First-principles data

Formula; Space group; Functional; Average volume per atom [Å³/atom]
AlInTi2; P4/mmm; PET-OMAD-S (machine-learned potential); 17.1
Hf2Rh3Zr3; Immm; PET-MAD-S 1.6 (machine-learned potential); 18.7